With rev-vdW-DF2, we obtain for orthorhombic ZrTaMo₂S₈ (space group Pmm2) an electronic density of states near the Fermi level (within about 0.4 eV) of 0.534 states/eV per atom.
With PBEsol, we obtain for rhombohedral LaYSbBi (space group R3m) an electronic density of states near the Fermi level (within about 0.4 eV) of 0.198 states/eV per atom.
Calculations on neutral In on the As site (next to 3 Ga and 1 In) in monoclinic InGa₃N₂As₂ (space group Pm) (32-atom simulation cell) with r2SCAN+SOC yield an electronic density of states near the Fermi level (within about 0.4 eV) of 0.160 states/eV per atom.
Calculations on a neutral Ge vacancy (site 11 of 11) in SnGe11 (space group Pm) (24-atom cell) with PBEsol yield an electronic density of states near the Fermi level (within about 0.4 eV) of 0.229 states/eV per atom.
With HSEsol, we obtain for Ag incorporated on the Ir sublattice in tetragonal Ir₄Cu (space group I4/m) (doped with 6.25% silver) (remark: doubtful: the k-mesh, or the interpolation on it, may be too coarse) an electronic density of states near the Fermi level (within about 0.4 eV) of 0.567 states/eV per atom.
With OFR2, we obtain for TiRh4Al3 (space group P4/mmm) an electronic density of states near the Fermi level (within about 0.4 eV) of 0.542 states/eV per atom.
Calculations on tetragonal Nb₄N₃ with rev-vdW-DF2 yield an electronic density of states near the Fermi level (within about 0.4 eV) of 0.415 states/eV per atom.
With BEEF-vdW, we obtain for orthorhombic TiWCoRu₅Al₄ (space group Pmm2) an electronic density of states near the Fermi level (within about 0.4 eV) of 0.394 states/eV per atom, a spin polarization ratio near the Fermi energy of -2.93 % and a max. atomic spin moment ms of 0.214 μB.
With HSE06, we obtain for Ru incorporated on the Rh sublattice in orthorhombic RhPtGe₂ (space group Pmn2₁) (1-in-8 replacement) an electronic density of states near the Fermi level (within about 0.4 eV) of 0.142 states/eV per atom.
With HISS, we obtain for Mo incorporated on the Ti sublattice (3-fold site) in rhombohedral Hf₄Ti₄C₅ (space group R3m) (doped with 25% molybdenum) an electronic density of states near the Fermi level (within about 0.4 eV) of 0.214 states/eV per atom.
With r2SCAN, we obtain for O substituting for C (site 4 of 5) in Ta5TiC5Si (space group Cm) (20% O) an electronic density of states near the Fermi level (within about 0.4 eV) of 0.336 states/eV per atom.
With PBEsol, we obtain for cubic Sr₂TiRuO₆ (space group Fm3̄m) (remark: doubtful) an electronic density of states near the Fermi level (within about 0.4 eV) of 0.301 states/eV per atom.